First-principles data

GeTaV (space group P-62m) / r2SCAN meta-GGA / mean interband ε2 from 800 to 2500 nm: 32
Cu3V4Te8 (space group R3m) / r2SCAN meta-GGA / net magnetic moment: 0.53 μB per atom
Cu2O4Zn (space group I41/amd) / r2SCAN meta-GGA / field gradient Vzz (Cu): -17.5 ×10²¹ V/m² / field gradient's asymmetry (Cu): 0.12 / quadrupole coupling size (Cu): 93.3 MHz / highest NQR line (Cu): 46.8 MHz / field gradient Vzz (Zn): -2.03 ×10²¹ V/m² / field gradient's asymmetry (Zn): 0.00
Ag3Al6Ga2 (space group R-3m) / r2SCAN meta-GGA / volume: 16.4 Å³ per atom
NaScVBr6 (space group P-31c) / r²SCAN+U+rVV10 / electron mass (in the ab plane): 6.5 m_e / electron mass (along c): 43 m_e
CCo2SiYb2 (space group Immm) / r2SCAN meta-GGA / mean Bader basin volume (Yb): 16.1 Å³ / mean Bader basin volume (Co): 16.2 Å³ / mean Bader basin volume (Si): 19.8 Å³ / mean Bader basin volume (C): 13.0 Å³
F12Ge5 (space group P21/c) / r²SCAN+rVV10 shifted to the HSE06 gap / onset of direct absorption at 1 per μm: 5.87 eV / computed onset above band gap: 0.07 eV / onset of direct absorption at 10 per μm: 6.00 eV / direct absorption at 589 nm: 0.00 per μm / efficiency of an ideal solar cell 0.5 μm thick by direct absorption: 0.0 %
Ag15In2La2 (space group R-3m) / r2SCAN meta-GGA / permittivity at 633 nm (ε1): -12 / permittivity at 633 nm (ε2): 11
FeMgP2Ru (space group I-4m2) / r2SCAN meta-GGA / net magnetic moment: 0.00 μB per atom
AgMg4Y (space group Pmma) / r2SCAN meta-GGA / volume: 23.2 Å³ per atom
CaLi3N3V (space group R-3) / r2SCAN meta-GGA / field gradient Vzz (N): 3.54 ×10²¹ V/m² / field gradient's asymmetry (N): 0.75 / quadrupole coupling size (N): 1.75 MHz / highest NQR line (N): 1.64 MHz
GdMnB4 (space group Pbam) / r2SCAN meta-GGA / states at the Fermi level: 0.21 per eV per atom
LiYMo2O8 (lithium yttrium molybdate) (space group P-1) / HSE06 hybrid DFT / computed least direct gap: 4.74 eV / computed band gap with spin-orbit coupling: 4.70 eV
FLaMo2O7 (space group P2/c) / r2SCAN meta-GGA / nearest neighbours (Mo–O): 1.70 Å / nearest neighbours (La–F): 2.29 Å
Al3HfNi12 (space group P4/mmm) / r2SCAN meta-GGA / site moments (Hf): -0.04 μB
ScIn2AlO6 (space group R3) / HSE06 hybrid DFT / computed band gap: 4.23 eV
HgThF6 (space group Fm-3m) / r²SCAN shifted to the HSE06 gap / onset of direct absorption at 10 per μm: 6.29 eV / direct absorption at 589 nm: 0.00 per μm / efficiency of an ideal solar cell 0.5 μm thick by direct absorption: 0.0 %
Au3Ba2Mg (space group Fmmm) / r2SCAN meta-GGA / resistivity times mean free path along worst axis: 25.6 ×10⁻¹⁶ Ω m²
B2BaSe4 (space group Cc) / r²SCAN+rVV10 / distance to the next valence band: 0.06 eV
YAu2Si2 (space group I4/mmm) / r2SCAN meta-GGA / colour CIELAB (L*): 76 / colour CIELAB (a*): -2 / colour CIELAB (b*): -1 / colour CIELAB (C*): 2
NbRu2Sn (space group I4/mmm) / r2SCAN meta-GGA / plasma frequency: 4.01 eV / rms Fermi velocity: 4.87 ×10⁵ m/s / resistivity times mean free path: 15.1 ×10⁻¹⁶ Ω m² / lowest plasma frequency: 2.08 eV / highest plasma frequency: 6.28 eV / resistivity times mean free path along best axis: 6.14 ×10⁻¹⁶ Ω m²
ErK2PmTe4 (space group P2/m) / r²SCAN+rVV10 shifted to the HSE06 gap / refractive index at long wavelengths: 2.51 / electronic permittivity: 6.30 / refractive index at 589 nm: 2.83 / birefringence at long wavelengths: 0.183 / birefringence at 589 nm: 0.342 / onset of direct absorption at 1 per μm: 2.70 eV
Br6KPdTl (space group C2) / r²SCAN+rVV10 shifted to the HSE06 gap / refractive index at long wavelengths: 2.09 / electronic permittivity: 4.36 / refractive index at 589 nm: 2.29 / birefringence at long wavelengths: 0.296 / birefringence at 589 nm: 0.394 / onset of direct absorption at 1 per μm: 2.31 eV
Se2Yb (space group P4/nmm) / r2SCAN meta-GGA / reflectance (450 nm): 32 % / reflectance (550 nm): 57 % / reflectance (633 nm): 62 % / reflectance (650 nm): 63 %